crystal & symmetry & case & theory & ΔE_f [eV/atom] \\
\hline
Mo4AgGeC2 & P-6m2, hexagonal & - & RPA@r2SCAN & 0.04 \\
HfNbPtS6 & P3m1, trigonal & - & LDA & -1.19 \\
RuRh2In3 & I4/mmm & I4/mmm order with 67% unlike pairs & PET-MAD-S 1.6 (machine-learned potential) & -0.37 \\
La2CuAu3Sn4 & P-4m2, tetragonal & - & MACE-MPA-0 (machine-learned potential) & -0.58 \\